When HfNbAg (P4/nmm) is calculated with OFR2, the N(E) within ~0.2 eV of EF is 0.798 states/eV per atom. When the (10-10) facet of Ca2RhZn3 (P63/mmc) (13.8 Å film) is calculated with GGA-PBEsol, the N(E) within ~0.2 eV of EF is 0.567 states/eV per atom. We ran HSE on the (100) facet of TiNi2Al5 (I4/mmm) (3.9 Å film) and found that its N(E) within ~0.2 eV of EF is 0.593 states/eV per atom. When the (100) facet of NbSn2 (I4/mmm) (9.1 Å film) is calculated with vdW-DF2, the N(E) within ~0.2 eV of EF is 0.850 states/eV per atom.